Crystal	Space group	Case	Functional	Remark	Energy of formation [eV/atom]	observed
Li₅Al₄ intermetallic	P-3m1	-	DFT-PBE	-	-0.20	-
NiBiP (nickel bismuth phosphide)	Pca2₁	-	DFT-r2SCAN	doubtful: it includes the strain energy of another functional's geometry	-0.07	-
SnHf₃O₈ (tin hafnium oxide)	P2	-	DFT-r2SCAN	-	-3.39	-
TiPdSi₂ (titanium palladium silicide)	Pmc2₁	-	optB88-vdW	doubtful: it includes the strain energy of another functional's geometry	-0.39	-
Ge₂C₃	R3m	freestanding sheet, 1 layer	DFT-r2SCAN	doubtful: it includes the strain energy of another functional's geometry	0.82	-
ordered Na₀.₂₅Li₀.₇₅C	Pmm2	-	DFT-PBE	-	0.03	-
Pb6Se2STe3	Cm	-	PET-MAD-S 1.6 (machine-learned potential)	-	-0.59	-
ordered Zr₀.₇₅Ti₀.₂₅Re₂	P3m1	-	AM05	doubtful: it includes the strain energy of another functional's geometry	-0.30	-
orthorhombic perovskite strontium zirconium oxide	Pnma	-	DFT-r2SCAN	-	-3.64	formation enthalpy = -1767.3 kJ/mol (298 K)
PdPb2	I4/mcm	-	DFT-PBEsol	-	-0.22	-
Mn₃Sn intermetallic	P6₃/mmc	-	vdW-DF-C09	doubtful: it includes the strain energy of another functional's geometry	0.19	-
Cs2AgBiI4Br2	I4/mmm	-	PET-OMAD-S (machine-learned potential)	-	-1.08	-